| compound | case | theory | remark | result |
|---|---|---|---|---|
| W(110) (clean surface) | reaction [C8H18O3P]H* + HfCp(NMe2)3 → [C8H18O3P]Hf(C5H5)(NMe2)2* + HNMe2 (HfCp(NMe2)3 = (cyclopentadienyl)tris(dimethylamido)hafnium) at a full inhibitor layer of octylphosphonic acid (bound by OctPO3H2 → PC8H18O3* + ½ H2; 5.4 per nm²), 1.48 nm² supercell, gas pressure 10 Pa | transition-state theory on rev-vdW-DF2//r2SCAN+rVV10 | not checked against measurements; from a constrained structure, not a true saddle; with estimated vibrations | Arrhenius activation energy E_a with the adsorbed state as initial state, T = 250 °C 9.94 eV; log10 k_fwd (k_fwd in s⁻¹, adsorbed reactant) at 250 °C -87.6; lg of the reactive collision probability at the surface at 250 °C -102.7 |
| a-SiO2 (4.1 OH/nm²) | reaction O-H* + SiMe3(NMe2) → O-SiMe3* + HNMe2 (SiMe3(NMe2) = (dimethylamino)trimethylsilane), 1.45 nm² supercell, gas pressure 10 Pa | transition-state theory on r2SCAN+rVV10 | this method missed its lab check on sticking probabilities; one patch of a glass that a learned potential made; the saddle may be that of another motion; the slab has a lower form | Arrhenius activation energy E_a with the adsorbed state as initial state, T = 250 °C 0.64 eV; log10(A / s⁻¹) for the reaction from the adsorbed state at 250 °C 11.3; log10 k_fwd (k_fwd in s⁻¹, adsorbed reactant) at 250 °C 5.2; log10 of the backward rate constant (s⁻¹) at 250 °C 0.7; lg of the reactive collision probability at the surface at 250 °C -3.6 |